Computed values

Within PET-OMat-S (machine-learned potential), Ag2Ga2S3Te in C2 (-1.5% biaxial strain in the (010) plane) (remark: without LO-TO splitting) is found to have a top zone-centre optical mode of 324 cm^-1.
InBiSe in P21/m was studied in r2SCAN+D3(BJ), where its orientationally averaged effective hole mass (harmonic average) equals 0.452 m0.
Within DFT (PBEsol), La$_{4}$GeP in P4/mmm, No. 123 is found to have a ρλ perpendicular to the c-axis of 19.12 10⁻¹⁶ Ω m², a bulk resistivity × MFP, c direction of 19.84 10⁻¹⁶ Ω m², a polycrystalline Poisson's ratio ν (Hill average) of 0.388, a longitudinal sound velocity v$_{l}$ (polycrystalline) of 3.513 km s⁻¹, a polycrystalline shear wave velocity of 1.501 km s⁻¹ and a Debye temperature derived from elastic moduli of 163.9 K.
NiSn$_{2}$ in Fm-3m, No. 225 was studied in HSE06 hybrid DFT (remark: doubtful), where its mean density of states in a window of roughly ±0.2 eV centred on E$_{F}$ equals 0.308 states/eV per atom and its ⟨v$_{F}$⟩ equals 10.68 10⁵ m/s.
Within DFT (PBEsol), Pb$_{2}$Fe$_{2}$OS$_{2}$F$_{2}$ in I4/mmm, No. 139 (-3% biaxial strain parallel to (001), zero out-of-plane strain) (remark: without LO-TO splitting) is found to have a top zone-centre optical mode of 614 cm^-1.
Within DFT-LDA, MnNi$_{5}$ in P4/mmm, No. 123 (remark: not the ground state) is found to have a calculated VBM–CBM gap of 0.00 eV.
Within DFT (PBEsol), RbLaSe$_{2}$ in P-3m1, No. 164 is found to have a calculated minimum vertical band gap of 2.533 eV.
Within r2SCAN meta-GGA, YHg$_{2}$ in P6/mmm, No. 191 (remark: without LO-TO splitting) is found to have a top zone-centre optical mode of 134 cm^-1.
Within rVV10, SbCl$_{2}$Br in P1, No. 1 (remark: without LO-TO splitting) is found to have a top zone-centre optical mode of 267 cm^-1.
Within HSE06 hybrid DFT, LaAu2AgZn2 in P-3m1 is found to have a calculated VBM–CBM gap of 0.00 eV.
CsRb2SbF6 in R3 was studied in optB86b-vdW, where its calculated VBM–CBM gap equals 4.26 eV.
Within CHGNet 0.3.0 (machine-learned potential), SrRhF$_{6}$ in R-3, No. 148 is found to have a V/N of 16.4 Å3/atom.
Be$_{4}$CdTe$_{5}$ in I-4m2, No. 119 (under uniaxial strain of +1.6% in the [001] direction, other dimensions fixed) was studied in r2SCAN meta-GGA, where its lowest optical phonon frequency at Γ (imaginary shown as negative) equals 41.39 cm^-1.
Sr$_{2}$SnI$_{6}$ in C2/m, No. 12 was studied in r2SCAN+D3(BJ), where its min. I–1NN distance equals 3.192 Å and its d$_{max}$ from I to its first coordination shell equals 3.288 Å.
Within r2SCAN meta-GGA, GdSiO in C2/m (-2% uniaxial strain along [11-20]) is found to have a Γ-point frequency of the computational cell's topmost phonon branch of 505.9 cm^-1, a maximum site-projected spin moment of 6.901 μB, an E$_{strained}$ − E$_{unstrained}$ of 3.853 meV/atom and a uniaxial tensile stress (negative in compression) of -3.474 GPa.
ordered Cs$_{0.2}$K$_{0.6}$Rb$_{0.2}$F in Cm, No. 8 was studied in PET-MAD-S 1.6+D3(BJ) (machine-learned potential), where its polycrystalline shear wave velocity equals 2.085 km s⁻¹ and its Debye temperature derived from elastic moduli equals 252.6 K.
CaTe in P63/mmc was studied in CHGNet 0.3.0 (machine-learned potential), where its lowest optical phonon frequency at Γ (imaginary shown as negative) equals 49.80 cm^-1.
Within r2SCAN meta-GGA, Ti$_{4}$Mo$_{3}$Pt in Pmmm, No. 47 is found to have a calculated VBM–CBM gap of 0.00 eV.
Within HSE06 hybrid DFT, Ta2Ti3Ir in R-3m (remark: without LO-TO splitting) is found to have a top zone-centre optical mode of 449 cm^-1.
BaIn$_{2}$ in Imma, No. 74 (+0.75% (001) biaxial strain) was studied in r2SCAN meta-GGA (remark: without LO-TO splitting), where its top zone-centre optical mode equals 136 cm^-1.
K$_{2}$InH$_{5}$ in P4/mmm, No. 123 was studied in r2SCAN meta-GGA, where its V/N equals 17.8 Å3/atom.
CsClF$_{2}$ in C2/m, No. 12 was studied in DFT (PBEsol), where its static relative permittivity equals 6.0.
Rb2CdF2Cl2 in I4/mmm was studied in r2SCAN meta-GGA, where its lattice parameter along the a axis equals 4.585 Å, its length of lattice vector c equals 15.81 Å, its crystallographic density D$_{x}$ equals 3.919 g cm⁻³ and its mean NN distance equals 2.581 Å.
AgGa$_{2}$Ge in P4/mmm, No. 123 was studied in DFT-LDA, where its mean density of states in a window of roughly ±0.2 eV centred on E$_{F}$ equals 0.361 states/eV per atom.